Calculated properties

Task: estimate the r2SCAN+rVV10 result for RuTa2O7 (Pmmm).
Answer: calculated band gap Eg 0.48 eV

Task: estimate the DFT (r2SCAN) result for Li7O3 (lithium oxide) (#59).
Answer: volume per atom 9.5 Å³ per atom

Q: What does DFT (r2SCAN) give for Ti2Mn4AlSi (titanium manganese aluminum silicide) (#123)?
A: The E_f is -0.34 eV/atom.

Task: estimate the DFT (r2SCAN) result for Au2GeMoO6 (#20).
Answer: magnetic moment per atom 0.00 μ_B/atom

Q: What does GW (G0W0@r2SCAN) give for TiGeF8 (R-3) (start: r²SCAN)?
A: The calculated band gap Eg is 8.12 eV.

Task: estimate the r2SCAN+rVV10 result for SnGe2O5 (#147).
Answer: crystallographic density Dx 5.67 g/cm³ and decomposition energy (negative if stable) 37 meV atom⁻¹

Q: What does r2SCAN+DMFT at 600 K give for ZnCr5N4 (zinc chromium nitride) (#63) (double counting: following, bands: r2scan, kelvin: 600)?
A: The minimum of the magnetic-ion character at the VBM and at the CBM (DMFT, 0 if gapless or if the gap is set by a wide band) is 0.00 %.

Q: What does DFT (r2SCAN) give for Ba2TiSiP4 (#82)?
A: The crystallographic density Dx is 3.71 g/cm³, the decomposition energy (negative if stable) is 181 meV atom⁻¹ and the atomization energy per atom is 4.29 eV/atom.

Q: What does r2SCAN+rVV10 give for Cu2TaO4 (copper tantalum oxide) (#62)?
A: The crystallographic density Dx is 8.07 g/cm³, the decomposition energy (negative if stable) is 45 meV atom⁻¹ and the atomization energy per atom is 5.86 eV/atom.

Q: What does r2SCAN+rVV10 give for GeTeSe (#59)?
A: The magnetic moment per atom is 0.00 μ_B/atom.

Task: estimate the DFT (r2SCAN) result for the (1 0 1) surface plane of HB3O5 (#4).
Answer: surface energy γ 0.46 J/m^2

Task: estimate the r2SCAN+U result for LuCr2Mo5O12 (lutetium chromium molybdenum oxide) (#146).
Answer: E_f -2.25 eV/atom

Q: What does hybrid DFT (HSE06) give for ZrNb2O6 (zirconium niobium oxide) (#14)?
A: The calculated minimum direct band gap is 1.35 eV, the crystallographic density Dx is 5.73 g/cm³ and the decomposition energy (negative if stable) is 29 meV atom⁻¹.

Task: estimate the r2SCAN+rVV10 result for ZrO(NO3)2 (P21).
Answer: magnetic moment per atom 0.00 μ_B/atom

Q: What does r2SCAN+rVV10 give for GaSi2Sb (#6)?
A: The E_f is -0.06 eV/atom.

Q: What does r2SCAN+U give for Al3MoO6 (R-3)?
A: The volume per atom is 9.4 Å³ per atom.

Task: estimate the DFT (r2SCAN) result for alpha-B6O.
Answer: magnetic moment per atom 0.00 μ_B/atom

Q: What does DFT (r2SCAN) give for TaPt intermetallic (#51)?
A: The volume per atom is 16.2 Å³ per atom.

Q: What does DFT (r2SCAN) give for MnCr5N3 (Cm)?
A: The crystallographic density Dx is 6.29 g/cm³, the atomization energy per atom is 4.33 eV/atom and the electronic density of states at the Fermi level N(EF) is 0.411 per eV per atom.

Q: What does r2SCAN+U give for CoCrZrO5 (cobalt chromium zirconium oxide) (#9)?
A: The magnetic moment per atom is 0.62 μ_B/atom.

Q: What does r2SCAN+rVV10 give for CoZnPF (#36)?
A: The volume per atom is 12.1 Å³ per atom.

Q: What does DFT (r2SCAN) give for the (1 0 1) surface plane of AlClF4 (#14)?
A: The surface energy γ is 0.23 J/m^2.

Task: estimate the DFT (r2SCAN) result for Tl3GaSb4 (thallium gallium antimonide) (#215).
Answer: K0 39 GPa

Task: estimate the r2SCANh result for Be4Ga2Ge3SiN10 (#5).
Answer: calculated minimum direct band gap 4.35 eV and crystallographic density Dx 4.96 g/cm³